Formula & System & Functional & Remark & Result \\
\hline
amorphous SiO$_{2}$ with 4.1 OH/nm² & reaction O-[C5H10F3Si]* + Ru(EtCp)2 → O-Ru(EtCp)* + [C5H10F3Si]EtCp (Ru(EtCp)2 = bis(ethylcyclopentadienyl)ruthenium) at a full inhibitor layer of (dimethylamino)dimethyl(3,3,3-trifluoropropyl)silane (bound by SiMe2(C2H4CF3)(NMe2) + H* → SiC5H10F3* + C2H7N; 2.1 per nm²), less one molecule per cell,, in-plane cell area 1.45 nm² & ωB97M-V//r²SCAN+rVV10 & not checked against measurements; one patch of a glass that a learned potential made; the slab has a lower form & reaction energy (from the separated reactants to the adsorbed products) 2.11 eV \\
O-precovered W(110) (θ = 0.5 ML, threefold hollows, 2×1 structure) & MoCl5 adsorbed on a full inhibitor layer of butanethiol (bound by BuSH → C4H9S* + ½ H2; 5.3 per nm²), in-plane cell area 1.70 nm² & r²SCAN+rVV10 & the adsorbed precursor is ionized, so this holds only at about one per cell & shortest distance from the molecule's Cl to an inhibitor's H 2.81 Å; height of the precursor's Mo above the undisturbed layer's top heavy atom 1.9 Å; net Bader charge of the adsorbed molecule -0.68 e \\
clean Cu(111) & reaction Ru(chd)(CO)3 → Ru(chd)(CO)2* + CO* (Ru(chd)(CO)3 = tricarbonyl(1,3-cyclohexadiene)ruthenium) at a full inhibitor layer of acetylacetone (enol) (bound by Hacac → C5H7O2* + ½ H2; 2.7 per nm²), 1.48 nm² periodic slab, gas held at 10 Pa & transition-state theory on rev-vdW-DF2//r²SCAN+rVV10 & not checked against measurements; an unconfirmed saddle; the inhibitors move aside, over an unknown barrier; with estimated vibrations & log10 of the net rate per site in s⁻¹, ignoring competing reactions (150 °C) -12.3; log10 of the net rate per site in s⁻¹, ignoring competing reactions (250 °C) -10.3; log10 of the net rate per site in s⁻¹, ignoring competing reactions (350 °C) -9.5 \\
amorphous HfO$_{2}$ with 6.7 OH/nm² & reaction O-H* + Si3H8 → O-SiH2(SiH3)* + SiH4, 1.19 nm² periodic slab, gas held at 10 Pa & transition-state theory on ωB97M-V//r²SCAN+rVV10 & r2SCAN+rVV10 missed its lab check on sticking probabilities; one patch of a glass that a learned potential made; with estimated vibrations & log10 of the net rate per site in s⁻¹, ignoring competing reactions (150 °C) -6.3; log10 of the net rate per site in s⁻¹, ignoring competing reactions (250 °C) -5.5; log10 of the net rate per site in s⁻¹, ignoring competing reactions (350 °C) -4.9; log10 of the net rate per site in s⁻¹, ignoring competing reactions (450 °C) -4.5 \\
clean Ru(0001) & reaction SiH2(NEt2)2 → C8H21N2Si* + H* (by C-H scission; SiH2(NEt2)2 = bis(diethylamino)silane) at a full inhibitor layer of butanethiol (bound by BuSH → C4H9S* + ½ H2; 5.7 per nm²), 1.57 nm² periodic slab, gas held at 10 Pa & transition-state theory on r²SCAN+rVV10 & not checked against measurements; a higher saddle may lie on the way; an unconfirmed saddle; assumes that the H is carried off; the inhibitors move aside, over an unknown barrier; with estimated vibrations & log10 of the net rate per site in s⁻¹, ignoring competing reactions (150 °C) -29.2; log10 of the net rate per site in s⁻¹, ignoring competing reactions (250 °C) -24.3; log10 of the net rate per site in s⁻¹, ignoring competing reactions (350 °C) -21.0 \\
bare TiN(100) slab & MoO2Cl2 adsorbed on a full inhibitor layer of methanethiol (bound by MeSH → CH3S* + ½ H2; 6.2 per nm²), less one molecule per cell,, in-plane cell area 1.78 nm² & r²SCAN+rVV10 & - & shortest distance from the molecule's Mo to an inhibitor's S 2.42 Å; shortest distance from the molecule's O to the surface's Ti 1.77 Å; height of the precursor's Mo above the undisturbed layer's top heavy atom -0.1 Å; net Bader charge of the adsorbed molecule -1.39 e \\